formula; space group; system; theory; remark; result
zinc-blende CdS; F-43m; +2% uniaxial deformation along [111]; AM05; -; "E_strain 2.191 meV atom⁻¹; uniaxial tensile stress (negative in compression) 1.401 GPa"
Sr2TiNbO6 (strontium titanium niobium oxide); P4/mmm; (110) in-plane biaxial strain of -1.6%; MACE-MPA-0 (machine-learned potential); -; "E_strain 6.635 meV atom⁻¹; ⟨σ∥⟩ (tension positive) -5.268 GPa"
Ga3AlN4; P-43m; +3% biaxial strain in the (110) plane; GFN1-xTB (tight binding); -; "E_strain 13.46 meV atom⁻¹; ⟨σ∥⟩ (tension positive) 5.391 GPa"
Bi4AsO4I; C2/m; +2.25% [100] uniaxial strain, lateral dimensions fixed; GGA-PBEsol; -; "E_strain 3.304 meV atom⁻¹; uniaxial tensile stress (negative in compression) 2.359 GPa"
Sr3Fe2O5 (strontium iron oxide); Immm; under biaxial strain of +1% in the (001) plane, other dimensions fixed; GGA-PBEsol; doubtful; E_strain 2.345 meV atom⁻¹
B3 BeSe; -; +2% uniaxial deformation along [110]; PET-OMAD-S (machine-learned potential); -; "E_strain 2.543 meV atom⁻¹; uniaxial tensile stress (negative in compression) 2.428 GPa"
Hf2ZrTiO8 (hafnium zirconium titanium oxide); C222; under biaxial strain of +1.5% in the (001) plane, other dimensions fixed; GGA-PBEsol; -; "E_strain 7.126 meV atom⁻¹; ⟨σ∥⟩ (tension positive) 5.549 GPa"
YInN2 (yttrium indium nitride); C2/m; -1% uniaxial deformation along [100]; MACE-MPA-0 (machine-learned potential); -; "E_strain 1.146 meV atom⁻¹; uniaxial tensile stress (negative in compression) -2.630 GPa"
PbSiGe2; P3m1; -2.25% [11-20] uniaxial strain, lateral dimensions fixed; SevenNet-l3i5 (machine-learned potential); -; "E_strain 3.311 meV atom⁻¹; uniaxial tensile stress (negative in compression) -1.702 GPa"
intermetallic CoPd2Ni; P4/mmm; under biaxial strain of +3% in the (110) plane, other dimensions fixed; EAM (force field); -; "E_strain 27.24 meV atom⁻¹; ⟨σ∥⟩ (tension positive) 10.47 GPa"
Ga; I-43d; -1.6% uniaxial strain along [111]; PET-OMat-S (machine-learned potential); -; "E_strain -4.722 meV atom⁻¹; uniaxial tensile stress (negative in compression) 0.726 GPa"
BaSrCuO3 (barium strontium copper oxide); Imm2; (001) in-plane biaxial strain of -1%; SevenNet-0+D3(BJ) (machine-learned potential); -; "E_strain 1.605 meV atom⁻¹; ⟨σ∥⟩ (tension positive) -1.673 GPa"
MoCr2Si6 (molybdenum chromium silicide); C222; under biaxial strain of +1% in the (010) plane, other dimensions fixed; MACE-MPA-0+D3(BJ) (machine-learned potential); -; "E_strain 4.677 meV atom⁻¹; ⟨σ∥⟩ (tension positive) 5.922 GPa"
La2PbSnS6; P21/c; -3.6% uniaxial strain along [100]; PET-OMat-S (machine-learned potential); -; "E_strain 4.919 meV atom⁻¹; uniaxial tensile stress (negative in compression) -1.657 GPa"
LaLuAl2O6 (lanthanum lutetium aluminum oxide); R3; (0001) in-plane biaxial strain of -0.5%; CHGNet 0.3.0 (machine-learned potential); -; "E_strain 0.639 meV atom⁻¹; ⟨σ∥⟩ (tension positive) -1.912 GPa"
In5GaP6 (indium gallium phosphide); P-4m2; +2% [001] uniaxial strain, lateral dimensions fixed; PET-OMat-S+D3(BJ) (machine-learned potential); -; "E_strain 2.903 meV atom⁻¹; uniaxial tensile stress (negative in compression) 1.885 GPa"
GaAlSb2; P3m1; -1.5% biaxial strain in the (11-20) plane; DFT-LDA; -; "E_strain 4.778 meV atom⁻¹; ⟨σ∥⟩ (tension positive) -1.829 GPa"
Ga5AlP6 (gallium aluminum phosphide); Cm; (001) in-plane biaxial strain of +1.5%; MACE-MPA-0 (machine-learned potential); -; "E_strain 4.139 meV atom⁻¹; ⟨σ∥⟩ (tension positive) 2.082 GPa"
ZnPbO2 (zinc lead oxide); P4mm; -2% uniaxial deformation along [100]; rev-vdW-DF2; -; "E_strain 0.148 meV atom⁻¹; uniaxial tensile stress (negative in compression) -0.164 GPa"
Ge7Si; Cmm2; (001) in-plane biaxial strain of +1%; GFN1-xTB (tight binding); -; "E_strain 1.803 meV atom⁻¹; ⟨σ∥⟩ (tension positive) 1.163 GPa"
In2SiGeO7; Cm; +0.8% uniaxial deformation along [001]; MACE-MPA-0 (machine-learned potential); -; "E_strain 0.326 meV atom⁻¹; uniaxial tensile stress (negative in compression) 1.022 GPa"
Ga2In2P3Sb; Amm2; -2.4% uniaxial deformation along [100]; MACE-MPA-0 (machine-learned potential); -; "E_strain 3.651 meV atom⁻¹; uniaxial tensile stress (negative in compression) -1.889 GPa"
In6AsSb5; P3m1; (0001) in-plane biaxial strain of +1%; PET-OMat-S (machine-learned potential); -; "E_strain 1.844 meV atom⁻¹; ⟨σ∥⟩ (tension positive) 0.817 GPa"
HfSrSb2Te2; P4mm; (100) in-plane biaxial strain of -0.75%; PET-OMAD-S+D3(BJ) (machine-learned potential); -; "E_strain 0.719 meV atom⁻¹; ⟨σ∥⟩ (tension positive) -0.542 GPa"